With harmonic transition-state theory on optB88-vdW//rev-vdW-DF2, we obtain for CH3C(a) → CH2C(a) + H(a) on the Mo(321) facet (remark: the same calculation in rev-vdW-DF2 missed its lab check on barriers) a log10 of the forward rate constant in s⁻¹ at 200 °C of 10.8, a log10 of the forward rate constant in s⁻¹ at 300 °C of 11.2, a log10 of the forward rate constant in s⁻¹ at 400 °C of 11.4 and a log10 of the reverse rate coefficient in s⁻¹ per surface site at 300 °C, for unit coverages of the reacting species of 5.6.